DFT results

We ran PET-OMAD-S (machine-learned potential) on GaAl3As4 in #121 and found that its modulus of rigidity (Hill average) is 36.68 GPa, its VRH Young's modulus is 92.92 GPa, its c11 is 98.81 GPa, its c12 is 49.98 GPa, its c13 is 50.25 GPa and its c33 is 98.92 GPa. We ran PET-OMAD-S (machine-learned potential) on BAl3P3As in Pmm2 and found that its modulus of rigidity (Hill average) is 47.33 GPa, its VRH Young's modulus is 121.2 GPa, its Poisson's ratio νH in the Hill approximation is 0.280, its hardness (Vickers, empirical estimate) is 7.146 GPa, its vL (polycrystal) is 7.301 km/s and its speed of sound (shear waves, polycrystal) is 4.035 km/s.